crystal & system & functional & remark & result \\
\hline
a free-standing (100) film of 6 cation layers cut from antipolar orthorhombic (Pbca) HfO2 & indexed on a 10.0 × 5.2 × 5.0 Å cell, with 2 HF taken up on each face per 26 Å² cell & LDA on r2SCAN+rVV10 geometries & not checked against measurements; the bare film is only metastable & total-energy change on adsorption per HF added to the pristine slab (negative if stabilizing) -2.630 eV \\
vacuum-separated Hf₀.₅Zr₀.₅O₂ (001) slab containing 6 cation planes and constructed from the tetragonal structure (space group P42/nmc) & orientation given in the axes of a 3.6 × 3.6 × 5.2 Å cell, Hf planes alternating with Zr planes, 2 HCl per surface, in-plane cell area 26 Å² & HSE06 on r2SCAN+rVV10 geometries & not checked against measurements; the bare film is only metastable & total-energy change on adsorption per HCl added to the pristine slab (negative if stabilizing) -1.103 eV \\
a free-standing (011) film of 6 cation layers cut from polar orthorhombic (Pca21) ZrO2 & polar axis c, with 1 × (OH⁻ added on the positive face and H⁺ added on the negative face) per 38 Å² cell & r2SCAN+rVV10 & not checked against measurements; the bare film is only metastable & reaction energy relative to the bare film per pair of charges added to the surfaces, with uptake of H₂O (negative if favorable) -3.148 eV \\